Calculated properties

compound, symmetry, system, functional, lowest Γ-point phonon frequency excluding acoustic modes (imaginary reported as negative) [cm⁻¹]
Hf2Ti2SSe7, No. 156, -1% biaxial strain in the (0001) plane, rVV10, 16.65
Ag2HgSbTe4, No. 121, -, PBEsol, 23.85